First-principles data

Ti6ZnBi in No. 200, In-for-Bi substitution, 1 of 4 replaced / r2SCAN+rVV10 / substitution energy -0.10 eV
In3Se4 in No. 166 / HSE12s / electronic DOS in a window of about ±0.4 eV centered on the Fermi energy 0.153 states/eV per atom
TiFe4Zn in No. 216 / r²SCAN (remark: doubtful) / lattice parameter a 6.763 Å
Zr3V2C5 in No. 12, Ge-for-C substitution (next to 3 V and 3 Zr), 1 of 15 replaced / HISS / electronic DOS in a window of about ±0.4 eV centered on the Fermi energy 0.152 states/eV per atom
WMo3Se4Te4 in No. 25, neutral vacant Te site (next to 3 Mo), 24-atom supercell / DD-RSH-CAM / calculated widest gap in the density of states around EF 0.365 eV / calculated ε(lowest unoccupied) − ε(highest occupied) 0.365 eV
WFeIr6 in No. 123 / PBEsol+DMFT / largest paramagnetic-state d-shell local moment at long times 2.365 μB / largest instantaneous d-electron local moment 2.670 μB
(100) MgZn5O6 surface in No. 12, 12.8 Å thick layer / MACE-MPA-0 (machine-learned potential) / surface formation energy 0.64 J m-2
Co2WSiGe in No. 63 / HSE / bulk elastic modulus 238 GPa